additional Cl atom in a-Ta4N, in one cell, at the most stable site, with nearby atoms Ta 2.42, Ta 2.48, Ta 2.48, Ta 2.49, Ta 2.63, N 2.70, Ta 2.74 Å away; DFT (r2SCAN) (remark: a most stable site has a host atom moved to another place, and a lower one may have been missed; a learned potential made the glass); lowest of the three Cl vibrational frequencies with host atoms fixed 232 cm^-1; frozen-host Cl vibrational frequency ν2 (second of three in ascending order) 281 cm^-1; Cl vib. freq. (highest of 3, fixed host) 360 cm^-1
P diffusion along the Σ13 (31-40)[0001] symmetric tilt grain boundary in hcp Ru; DFT (r2SCAN) (remark: this method missed its lab check); segregation energy from the Ru lattice interior, most stable bulk site as reference (negative = stable segregation) -2.24 eV
amorphous 1:2:1 indium-gallium-zinc oxide, O atom (neighbours Ga at 1.78 Å (which has 4 O), Ga at 1.80 Å (4 O); 3.77 Å from the defect) at an O vacancy (charge 0; the missing O was bonded to 1 In and 2 Ga; nearest metals Ga at 1.4 Å, Ga at 1.5 Å, In at 3.3 Å, In at 3.4 Å and Ga at 3.5 Å); DFT (r2SCAN) (remark: not checked against measurements; a learned potential made the glass; includes a lasting rearrangement of the glass; with the core hole its sign may differ); initial-state O 1s core-level binding energy shift relative to the O average in the defect-free film -0.69 eV; initial-state chemical shift of the O 1s XPS binding energy from the same atom's defect-free value -0.64 eV
amorphous 2:1:1 indium-gallium-zinc oxide, Ga atom (with a share of the trapped electrons; neighbours O at 1.85, 1.87 and 1.90 Å; nearest metal In at 2.80 Å; 1.52 Å from the defect) at an O vacancy with one H 2.1 Å away (charge -1; as H on metal; the missing O was bonded to 2 In and 1 Ga; the metals nearest to the vacant site are Ga at 1.5 Å, In at 1.7 Å, In at 2.3 Å, Ga at 3.8 Å and In at 3.9 Å); r2SCAN ΔSCF (remark: not checked against measurements; a learned potential made the glass; metals trap two of the electrons, and in HSE06 such forms are almost never as stable as charge +1; without the cell's charged background, about 0.2 eV higher per unit of positive charge); Ga 2p core-level binding energy shift relative to the Ga average in the defect-free film -0.29 eV
amorphous InGaZnO4 surface with an OH density of 6.9 nm⁻², etch step *Zn + *OH + HF(g) + NH3(g) → *Zn-F + H2O(g) + NH3(g) (HF turning OH into H2O, with NH3 as the proton's relay, with its F going to Zn), in-plane supercell area: 1.16 nm2; HSE06-D3(BJ)//r2SCAN+rVV10 (remark: not checked against measurements; a higher saddle may lie on the way; one patch of a glass that a learned potential made; the product is barely a minimum; the saddle covers only a later part of the step; the saddle covers only part of the step; the surface is metastable, as it has a lower form); Ea,rev (from the adsorbed products) 0.01 eV
unmodified ZrN (100) surface, ordered monolayer of the thiol C4H10S (R-SH → RS* + ½ H2, R = butyl), grafting density 3.18 molecules/nm², 1 per simulation cell; r2SCAN+rVV10 on rev-vdW-DF2 geometries (remark: not checked against measurements); average reaction energy per adsorbate (uncoated surface and gas as reference, negative = favourable) -2.37 eV; work function of the surface without the monolayer 2.28 eV
wurtzite GaN (space group P63mc), Sn on Ga's site next to interstitial H, net spin 1 μB at charge +1 and 0 μB at charge 0, in a metastable form at charge +1; HSE06 + one-dimensional multiphonon theory (remark: one charge is never the lowest (negative U); from an extrapolated curve; other routes probably dominate; such values missed their lab check badly, and real capture can be far faster); direct nonradiative multiphonon electron capture cross section at T = 300 K, initial charge state +1 3.6e-15 cm²; direct nonradiative multiphonon electron capture cross section at T = 150 K, initial charge state +1 2.1e-15 cm²; direct nonradiative multiphonon electron capture cross section at T = 450 K, initial charge state +1 6.4e-15 cm²; nonradiative electron capture coefficient at 300 K, direct multiphonon emission, for a center initially in charge state +1 9.3e-08 cm³/s; activation energy of the electron capture cross-section near 300 K, charge state +1 0.03 eV
rutile SnO2, In–In defect pair (In_Sn–In_Sn), charge -1, spin 1/2, about Cs symmetry, nucleus: Sn with 6 O at 2.01 to 2.12 Å, 2.12 Å from the atom with the most spin; hybrid DFT (HSE06); spin density integrated over the atom's Voronoi cell -0.006 electrons; l = 0 projected spin population in the atom's PAW sphere -0.004 electrons; PAW-sphere p spin population of the atom -0.007 electrons; d contribution to the site's PAW-sphere spin magnetisation -0.002 electrons; f-projected spin magnetization within the atom's PAW sphere 0.001 electrons